First-principles data

Formula  System  Theory  Remark  Quadrupole coupling C_Q of ²H [MHz]  Field-gradient asymmetry η
low-density amorphous InGaZnO4 (5.24 g/cm³)  H atom (of a hydroxyl; nearest O at 1.005 and 1.59 Å; its O has Zn at 1.91 Å (which has 4 O), Zn at 2.03 Å (4 O)) at interstitial H (charge -1; as a hydroxyl; nearest metals Zn at 2.4 Å, Zn at 2.4 Å, Ga at 2.6 Å, In at 2.9 Å and In at 3.5 Å)  LAK on r2SCAN geometries  such values missed their lab check, which had only other elements; a learned potential made the glass; it may ionize in a larger cell; metals trap two of the electrons, and in HSE06 such forms are almost never as stable as charge +1  0.181  0.07